We ran DFT-HSE06 on YAu₃B₂ [P6/mmm] (fixed YIr₃B₂ cell) and found that its D(E) averaged from about 0.2 eV below to about 0.2 eV above E_F is 0.388 states/eV per atom.
We ran HISS+SOC on AlZr3 [P-6m2] (on the lattice of MgZr3) and found that its D(E) averaged from about 0.2 eV below to about 0.2 eV above E_F is 0.697 states/eV per atom and its avg. Fermi velocity v_F is 3.823 10⁵ m/s.
When RuSn₂ [I4/mcm] (+2% (110) biaxial strain, out-of-plane dimension fixed) is calculated with HISS, the D(E) averaged from about 0.2 eV below to about 0.2 eV above E_F is 0.441 states/eV per atom, the energy relative to the unstrained structure is 15.64 meV per atom and the average in-plane stress (tensile positive) is 6.271 GPa.
When Au2AgCuIn2 [P-4m2] is calculated with DFT-PBEsol, the D(E) averaged from about 0.2 eV below to about 0.2 eV above E_F is 0.366 states/eV per atom.
We ran r2SCAN+D4 on SrCa2Ga4 [Immm] (+3.6% biaxial strain in the (001) plane) and found that its D(E) averaged from about 0.2 eV below to about 0.2 eV above E_F is 0.523 states/eV per atom, its energy relative to the unstrained structure is 16.23 meV per atom and its average in-plane stress (tensile positive) is 2.664 GPa.
When ZrPdAg₂ [I4/mmm] is calculated with BEEF-vdW, the D(E) averaged from about 0.2 eV below to about 0.2 eV above E_F is 0.779 states/eV per atom and the avg. Fermi velocity v_F is 2.969 10⁵ m/s.
When LaPtAs [I4₁md] (+3% equibiaxial strain in (110)) is calculated with WC, the D(E) averaged from about 0.2 eV below to about 0.2 eV above E_F is 0.500 states/eV per atom.
When Si₅C [P3m1] (under 6 GPa pressure) is calculated with DFT (LDA), the D(E) averaged from about 0.2 eV below to about 0.2 eV above E_F is 0.167 states/eV per atom.
When Ta2Nb2CN [P3m1] (+2% biaxial strain in the (0001) plane, other dimensions held) is calculated with r2SCAN+SOC, the D(E) averaged from about 0.2 eV below to about 0.2 eV above E_F is 0.388 states/eV per atom, the energy relative to the unstrained structure is 19.08 meV per atom and the average in-plane stress (tensile positive) is 10.74 GPa.
We ran DFT-PBEsol on AlNb₂C₂ [Immm] and found that its D(E) averaged from about 0.2 eV below to about 0.2 eV above E_F is 0.428 states/eV per atom.
We ran DFT-HSE06 on rocksalt tantalum(IV) carbide (-1.5% (110) biaxial strain, out-of-plane dimension fixed) and found that its D(E) averaged from about 0.2 eV below to about 0.2 eV above E_F is 0.250 states/eV per atom, its avg. Fermi velocity v_F is 11.86 10⁵ m/s, its energy relative to the unstrained structure is 13.46 meV per atom and its average in-plane stress (tensile positive) is -13.70 GPa.
When Ge₅Si₂C [P3m1] (-0.75% uniaxial deformation along [112̄0]) is calculated with DFT-r2SCAN, the D(E) averaged from about 0.2 eV below to about 0.2 eV above E_F is 0.062 states/eV per atom, the energy relative to the unstrained structure is 0.488 meV per atom and the uniaxial stress (tension positive) is -1.091 GPa.
We ran DFT (LDA) on alpha-elemental tin [Fd3̄m] (+1% (110) biaxial strain, out-of-plane dimension fixed) and found that its D(E) averaged from about 0.2 eV below to about 0.2 eV above E_F is 0.065 states/eV per atom, its energy relative to the unstrained structure is 2.256 meV per atom and its average in-plane stress (tensile positive) is 1.003 GPa.
When SrSn₂Ge₂ [P3̄m1] is calculated with DFT-PBEsol, the D(E) averaged from about 0.2 eV below to about 0.2 eV above E_F is 0.260 states/eV per atom, the Drude ħω_p (rms average over x, y and z) is 3.873 eV, the in-plane Drude plasma frequency is 4.572 eV, the Drude plasma energy ħω_p along the c axis is 1.783 eV, the directionally averaged resistivity–mean free path product is 27.30 10⁻¹⁶ Ω m² and the basal-plane ρλ is 20.32 10⁻¹⁶ Ω m².
When Hf₂TiTaN [P4/mmm] is calculated with MS-PBEl, the D(E) averaged from about 0.2 eV below to about 0.2 eV above E_F is 0.600 states/eV per atom.
When Ti₃MnFe₂ [P4/mmm] is calculated with r2SCAN+SOC, the D(E) averaged from about 0.2 eV below to about 0.2 eV above E_F is 0.397 states/eV per atom, the max. atomic spin moment m_s is 1.422 Bohr magnetons and the largest absolute orbital contribution to an atom's magnetic moment is 0.012 Bohr magnetons.